HSE06 run on Ni-W compound Ni4W (I4/m, #87) finished: formation energy = 0.06 eV/atom
r2SCAN run on Sc-Ru-In compound Sc2RuIn (P4/mmm, #123), at 6 GPa finished: density of states within about 0.2 eV of the Fermi level = 0.312 states/eV per atom, mean Fermi velocity = 6.093 10⁵ m/s